r2SCAN+rVV10 run on clean ruthenium (0001) surface, reaction HfI4 → HfI3* + I*, lateral cell area: 1.01 nm² (remark: other bonds change too) finished: q_Bader of the reacting Ru atom at the transition state = 0.01 e, q_Bader of the reacting Hf atom at the transition state = 1.55 e, q_Bader of the reacting I atom at the transition state = -0.34 e
r2SCAN+rVV10 run on clean copper (111) surface, reaction RuO4 → RuO3* + O* at a full inhibitor layer of 1,2,4-triazole (bound by triazole → C2H2N3* + ½ H2; 5.4 per nm²), less one molecule per cell,, lateral cell area: 1.48 nm² (remark: an unconfirmed saddle; the inhibitors move aside, over an unknown barrier) finished: q_Bader of the reacting Ru atom at the transition state = 1.55 e, q_Bader of the reacting O atom at the transition state = -1.02 e